Computed values

| Compound | Space group | Case | Method | Remark | E$_{vac}$ − E$_{F}$ [eV] |
|---|---|---|---|---|---|
| BaSr2Pd | Cmcm | (001) surface, 5.2 Å film | PBEsol | - | 2.41 |
| Zr$_{3}$Au$_{2}$Zn$_{4}$ | - | slab cut parallel to the (001) plane, approximately 14 Å in thickness, {10-11}-oriented with respect to the parent hexagonal axes | PBEsol | - | 4.26 |
| Ti$_{2}$NiAs | P2$_{1}$/m | (001) surface, film thickness 13.1 Å | LDA | - | 3.69 |
| TaMo | C2/m | (010) surface, film thickness 6.8 Å | HISS+SOC | - | 4.85 |
| ScAuAgGa | - | slab cut parallel to the (110) plane, roughly 9 Å in thickness, outermost Ag sites occupied by Cu | HSE06 | - | 3.89 |
| TaMoB | Cmcm | (001) surface, film thickness 6.3 Å | HSE06 | - | 3.78 |
| YFe$_{2}$Ge$_{2}$ | I4/mmm | (100) surface, film thickness 5.9 Å | PBEsol | - | 4.08 |
| Zr$_{2}$Sn | I4/mmm | (001) surface, film thickness 14.3 Å | r2SCAN | - | 3.57 |
| Hf2SiAsTe2 | - | sheet | AM05 | doubtful | 4.25 |
| CdHg$_{2}$Te$_{3}$ | F222 | (110) surface, film thickness 4.5 Å | LDA | - | 4.69 |
| Mo2AsS2 | P21/m | (010) surface, 6.3 Å film | PBEsol | - | 4.82 |
| ZrCuSi | Pnma | (001) surface, film thickness 3.6 Å | r2SCAN | - | 3.39 |
| TaCuZn$_{2}$ | P4mm | (110) surface, film thickness 5.9 Å | vdW-DF-cx | - | 3.87 |
| WRh$_{3}$ | Pmmn | (100) surface, film thickness 10.8 Å | r²SCAN+SOC | - | 5.09 |
| Au3In4Sn2 | I-4m2 | (100) surface, 9.3 Å film | HSEsol | - | 4.43 |
| Mg$_{2}$Ir$_{2}$Si | P4/mbm | (100) surface, film thickness 12.2 Å | PBEsol | - | 4.09 |
| Ba$_{2}$Sr$_{3}$Pd | Immm | (010) surface, film thickness 11.9 Å | rev-vdW-DF2 | - | 2.49 |
| U$_{2}$Ni$_{2}$Sn | P4/mbm | (100) surface, film thickness 13.3 Å | PBEsol | - | 3.52 |
| MgZrSe$_{2}$ | P6$_{3}$/mmc | (11$\bar{2}$0) surface, film thickness 9.3 Å | LDA | - | 3.91 |
| Rh$_{2}$WO$_{6}$ | P4$_{2}$/mnm | (001) surface, film thickness 18.0 Å | PBEsol | - | 4.42 |
| Fe4Co | Fmmm | (010) surface, 4.0 Å film | HSE06 | - | 4.85 |
| NbPt | Pmma | (100) surface, 6.9 Å film | GAM | - | 4.56 |
| Sc3HfC2S2 | P3m1 | (11-20) surface, 8.5 Å film | HSE06 | - | 3.15 |
| GeRhTe3 | - | neutral Rh-on-Te antisite in a sheet, 30-atom cell | HSE06 | doubtful: a missing or small moment may come from starting with too little spin, or none | 5.42 |